1. trimethyl(pyrrolidino)silane adsorbed on Si(100)-(2×1), with one Cl on each dimer atom, adsorbed without dissociation, 0.85/nm²: r2SCAN+rVV10 shortest nonbonded N···Cl distance between adsorbate N and surface Cl 3.15 angstrom
2. NF3 on Cl-terminated Si0.5Ge0.5(100)-(2×1), with one Cl per dimer atom, adsorbed without dissociation, 0.82/nm²: r2SCAN+rVV10 (remark: one random arrangement of the alloy; at best metastable, as a reacted form is lower in r2SCAN+rVV10) shortest nonbonded N···Cl distance between adsorbate N and surface Cl 3.38 angstrom, maximum change in F–N bond length upon adsorption 0.002 angstrom
3. Ta(NtBu)(NEt2)3 adsorbed on Ge(100)-(2×1), with one Cl on each dimer atom, adsorbed without dissociation, 0.39/nm²: r2SCAN+rVV10 (remark: the gap nearly closes, so it's sensitive to the cell and method) shortest nonbonded N···Cl distance between adsorbate N and surface Cl 2.95 angstrom, maximum change in Ta–N bond length upon adsorption 0.039 angstrom